Relaxed structures from a DFT study of the gas-phase protolysis Ir(hfac)(CO)2 + HCOOH → Ir(HCOO)(CO)2 + Hhfac; Hhfac: hexafluoroacetylacetone (enol), hfac: hexafluoroacetylacetonate

They can include metastable forms and fragments. Learned potentials proposed many of the starting structures.

The reactants' complex (8 C, 6 F, 3 H, 1 Ir and 6 O atoms, singlet), relaxed in ωB97X-D3(BJ):
24
pbc="F F F"
Ir -0.395 1.182 -1.659
C 1.377 1.607 -1.396
O 2.478 1.855 -1.217
C -0.71 2.901 -2.243
O -0.919 3.967 -2.602
O -0.201 -0.799 -1.098
C 0.628 -1.32 -0.271
C 0.915 -0.93 1.017
H 1.725 -1.427 1.548
C 0.2 0.111 1.693
O -0.869 0.63 1.371
C 0.877 0.663 2.978
F 0.05 1.43 3.684
F 1.95 1.401 2.632
F 1.305 -0.339 3.768
C 1.379 -2.523 -0.876
F 2.097 -2.123 -1.94
F 0.506 -3.453 -1.29
F 2.222 -3.103 -0.007
O -2.39 0.606 -1.962
C -3.14 0.039 -1.158
H -4.12 -0.319 -1.514
O -2.931 -0.19 0.089
H -2.034 0.132 0.455
